DFT results

With DD-PBE0 on HSE06 geometries, we obtain for the N-Mg pair (NO–MgHf) in monoclinic hafnium dioxide (space group P21/c, monoclinic) (charge 0, spin 1/2, on the O site with 3 Hf at a mean 2.08 Å, about C1 symmetry, nucleus: O with 3 Hf at 2.14 to 2.18 Å and 1 Mg at 2.29 Å, 2.67 Å from the atom with the most spin) an isotropic ¹⁷O HFCC of -7.15 MHz, an A_dip(¹⁷O) (A∥ = A_iso + 2A_dip) of -3.37 MHz and a site spin magnetisation (Voronoi-cell integration) of 0.019 electrons.

With DFT-HSE06, we obtain for the La-Ge pair (LaAl–GeAl) in alpha-aluminium oxide (space group R-3c, rhombohedral) (charge +2, spin 1/2, about C1 symmetry, nucleus: O with 3 Al at 1.87 to 1.94 Å, 1 O at 2.09 Å and 1 La at 2.21 Å, 2.09 Å from the atom with the most spin) an isotropic ¹⁷O HFCC of -76.2 MHz, an A_dip(¹⁷O) (A∥ = A_iso + 2A_dip) of -60.9 MHz, a CQ(¹⁷O) of -5.29 MHz, a quadrupolar asymmetry parameter ηQ of 0.34, a site spin magnetisation (Voronoi-cell integration) of 0.353 electrons and a l = 0 projected spin population in the atom's PAW sphere of 0.011 electrons.